Calculated properties

Calculations on an O vacancy in amorphous In-Ga-Zn oxide (In:Ga:Zn = 5:1:3) (168-atom sample no. 3) with r2SCAN + transition-state theory (remark: a learned potential made the glass; not checked against measurements) yield an activation energy of the defect diffusion coefficient, charge +2, 100–400 °C of 1.58 eV and a log10 of the frequency factor D0 for diffusion in cm²/s, charge +2, 100–400 °C of -0.4.